When a V_O–N complex near the m-HfO$_{2}$(001)/a-SiO$_{2}$ interface (at a depth of 0.8 Å in monoclinic HfO$_{2}$ from interface 2) is calculated with r²SCAN (remark: one site in one model; includes a wider rearrangement of the stack; the same calculation in HSE06 missed its lab check), the CTL (+3/+2) relative to the m-HfO$_{2}$ VBM is 0.95 eV and the CTL (+2/+1) relative to the m-HfO$_{2}$ VBM is 1.60 eV.